Compound; Symmetry; Case; Theory; Computed band gap E_g [eV]
hexagonal YTaN2(11-20) surface; P63/mmc, no. 194; thickness t = 4.7 Å; HSE06; 0.00